Calculated properties

Calculations on the reaction Ge-S + HCl → Ge-Cl + H-S of one molecule with one Ge-S bond in glassy GeS2 (in the reactant complex for cleavage of one typical Ge–S bond (length 2.27 Å, Ge–S–Ge angle 82°, Ge center bound to 4 S, departing S to 2 Ge)) with r2SCAN+rVV10 (remark: a learned potential made the glass) yield a separation between the Ge under attack and the departing S of 2.26 angstrom, a Ge···Cl separation of the attacked centre and the guest molecule's Cl of 4.03 angstrom, a distance between the Cl of the molecule and the transferred H of 1.32 angstrom and a distance between the leaving S and the transferred H of 3.51 angstrom.